Calculated properties

Within HSE06 + one-dimensional multiphonon theory, a nearest-neighbor O_i–H_i pair in ZnGaInO4 (space group P2/m) (cation-ordered cell, M = 1 μB at charge +2, M = 0 μB at charge +1, metastable structure in charge state +1) (remark: the pair isn't bound at some charges; one vibration describes it poorly; other routes probably dominate; such values missed their lab check badly, and real capture can be far faster) is found to have a direct MPE electron capture cross section at room temperature (initial charge +2) of 1e-20 cm², a direct MPE electron capture cross section at 150 K (initial charge +2) of 7.1e-21 cm², a direct MPE electron capture cross section at 450 K (initial charge +2) of 2.3e-20 cm², a Cn (300 K, direct multiphonon capture, defect charge q = +2 before capture) of 2.3e-13 cm³/s and an activation energy of the electron capture cross-section near 300 K, charge state +2 of 0.04 eV.

Within transition-state theory on r2SCAN+rVV10, the reaction Mo(CO)6 → Mo(CO)5* + CO on dried a-SiO2 with strained, exposed Si sites and 1.4 free OH/nm² (in-plane cell area 1.45 nm², pressure of the gas 10 Pa) (remark: not checked against measurements; one patch of a glass that a learned potential made; the slab has a lower form) is found to have an Ea for desorption of the gaseous product (Arrhenius, 250 °C) of 0.25 eV, a log10 of the pre-exponential factor for product desorption in s⁻¹ at 250 °C of 15.0 and a common logarithm of k_des in s⁻¹ for the volatile product at 250 °C of 12.6.